Task: estimate the HSE06-D3(BJ)//r²SCAN+rVV10 result for MoF6 adsorbed on (0001) face of beta-Si3N4 carrying 6.0 silicon-hydrogen bonds and 6.0 NH groups per square nanometre (lateral cell area: 1.50 nm²) (remark: not checked against measurements; includes a rearrangement of the surface; the adsorbed molecule has a nearly broken bond).
Answer: energy change on adsorption of the intact molecule (negative if bound) -2.64 eV

Q: What does rev-vdW-DF2//r²SCAN+rVV10 give for Si2Cl6 adsorbed on a full inhibitor layer of butanethiol (bound by BuSH → C4H9S* + ½ H2; 5.6 per nm²), less one molecule per cell, on TiN(100) (clean surface) (lateral cell area: 1.78 nm²) (remark: not checked against measurements; the reference layer relaxed to a lower form)?
A: The energy change on adsorption of the intact molecule (negative if bound) is -0.41 eV.

Q: What does rev-vdW-DF2//r²SCAN+rVV10 give for MoO2Cl2 adsorbed on a full inhibitor layer of (dimethylamino)trimethylsilane (bound by SiMe3(NMe2) → SiC5H14N* + ½ H2; 2.2 per nm²), less one molecule per cell, on Ru(10-10) (clean surface) (lateral cell area: 0.92 nm²) (remark: not checked against measurements; its electronic state is in doubt; r2SCAN+rVV10's magnetism here may be an artefact)?
A: The energy change on adsorption of the intact molecule (negative if bound) is -3.65 eV.

Task: estimate the ωB97M-V//r²SCAN+rVV10 result for H2 adsorbed on amorphous HfO2 surface with an OH density of 6.7 nm⁻² and chemisorbed O-Ru(EtCp)* formed when Ru(EtCp)(dmpd) reacts at O-H* and releases Hdmpd (lateral cell area: 1.19 nm²) (remark: not checked against measurements; one patch of a glass that a learned potential made; the reference surface relaxed to a lower form).
Answer: energy change on adsorption of the intact molecule (negative if bound) -0.22 eV

Task: estimate the ωB97M-V//r²SCAN+rVV10 result for HfCl4 adsorbed on Ge(100)-(2×1), with one H on each dimer atom (1.28 nm² cell) (remark: not checked against measurements).
Answer: energy change on adsorption of the intact molecule (negative if bound) -0.67 eV

Q: What does HSE06-D3(BJ)//r²SCAN+rVV10 give for tetrakis(dimethylamido)hafnium adsorbed on a full inhibitor layer of octylphosphonic acid (bound by OctPO3H2 + OH* → PC8H18O3* + H2O; 4.1 per nm²) on amorphous SiO2 with 4.1×10¹⁴ OH/cm² (lateral cell area: 1.45 nm²) (remark: not checked against measurements; one patch of a glass that a learned potential made; the slab has a lower form)?
A: The energy change on adsorption of the intact molecule (negative if bound) is -0.73 eV.

Q: What does RPBE//r²SCAN+rVV10 give for (benzene)(1,3-cyclohexadiene)ruthenium adsorbed on clean TiSi2(001) with the C54 structure (lateral cell area: 1.57 nm²) (remark: not checked against measurements; the adsorbed molecule has a nearly broken bond; the slab has a lower form)?
A: The energy change on adsorption of the intact molecule (negative if bound) is -0.95 eV.

Task: estimate the ωB97M-V//r²SCAN+rVV10 result for Ge2H6 adsorbed on Si(110) covered by a monolayer of hydrogen (one atom bound to each uppermost Si) (lateral cell area: 1.25 nm²) (remark: not checked against measurements).
Answer: energy change on adsorption of the intact molecule (negative if bound) -0.32 eV

Task: estimate the optB88-vdW//r²SCAN+rVV10 result for bis(ethylcyclopentadienyl)ruthenium adsorbed on a full inhibitor layer of octylphosphonic acid (bound by OctPO3H2 → PC8H18O3* + ½ H2; 5.4 per nm²), less one molecule per cell, on Cu(111) (clean surface) (lateral cell area: 1.48 nm²) (remark: not checked against measurements; the reference layer relaxed to a lower form).
Answer: energy change on adsorption of the intact molecule (negative if bound) -0.65 eV

Q: What does HSE06-D3(BJ)//r²SCAN+rVV10 give for tetrakis(dimethylamido)hafnium adsorbed on hydroxyl-covered hexagonal La2O3(0001) (OH coverage 10.0 nm⁻²) (lateral cell area: 1.20 nm²) (remark: not checked against measurements; includes a rearrangement of the surface; the slab has a lower form; the surface has many forms, and lower ones may exist)?
A: The energy change on adsorption of the intact molecule (negative if bound) is -2.25 eV.

Q: What does RPBE//r²SCAN+rVV10 give for H2O adsorbed on a full inhibitor layer of trimethoxy(propyl)silane (bound by Si(nPr)(OMe)3 → SiC6H15O3* + ½ H2; 1.8 per nm²) on Pt(111) (clean surface) (lateral cell area: 1.67 nm²) (remark: r2SCAN+rVV10 missed its lab check on layers' densities and losses)?
A: The energy change on adsorption of the intact molecule (negative if bound) is 0.22 eV.

Q: What does r²SCAN+rVV10 give for tris(tert-butoxy)(hydroxy)silane adsorbed on a full inhibitor layer of (dimethylamino)trimethylsilane (bound by SiMe3(NMe2) → SiC5H14N* + ½ H2; 2.0 per nm²), less one molecule per cell, on W(110) (clean surface) (lateral cell area: 1.48 nm²) (remark: not checked against measurements)?
A: The energy change on adsorption of the intact molecule (negative if bound) is -1.42 eV.